formula; system; theory; ΔZPE‡ (transition state minus adsorbed state) [eV]; ΔZPE of the transition state relative to the separated reactants [eV]; zero-point correction to E_ads before reaction [eV]; ZPE contribution to the overall reaction energy, with reactants and products both at infinite separation [eV]
α-cristobalite SiO2(101) with 4.9 single silanols per nm²; "reaction O-Fe(iPr-amd)* + H2S → O-Fe(SH)* + HiPr-amd (co-reactant's ligand exchange; following O-H* + Fe(iPr-amd)2 → O-Fe(iPr-amd)* + HiPr-amd; the grafted Fe is bonded to one O and one OH of the surface; iPr-amd = N,N'-diisopropylacetamidinato), 1.63 nm² cell"; r²SCAN+rVV10; -0.05; 0.02; 0.07; 0.16